First-principles data

## rhombohedral SrAl$_2$As$_2$O$_7$ (space group R32)
the Bethe-Salpeter equation (on r2SCAN's bands) results
BSE-calculated electron–hole binding energy of the lowest-lying spin-singlet exciton: 1.397 eV
E(first bright exciton) − E(S$_1$): 0.000 meV
energy of the first non-dark singlet exciton relative to the lowest singlet: 0.000 meV
first bright exciton's total oscillator strength: 5.45 per nm³
f$_{osc}$ (first bright exciton, optimal polarization): 8.2 per nm³
energy of the lowest singlet exciton relative to the lowest triplet: 1049.0 meV

## trigonal Zr$_9$C$_2$N$_4$ (space group P$\bar{3}$c1)
r²SCAN results
enthalpy of formation: -1.29 eV atom⁻¹

## cubic ScCu$_4$In intermetallic (space group F$\bar{4}$3m)
r²SCAN results
cell volume per atom: 14.4 Å³ per atom

## Mn2Co3Si (space group P-3m1)
phonons alone in PBEsol, with the spins held in order, at 300 K results
phonon contribution to the electrical resistivity at 300 K: 11.66 μΩ·cm
electronic mean free path ℓ (300 K, phonon scattering only): 19.4 nm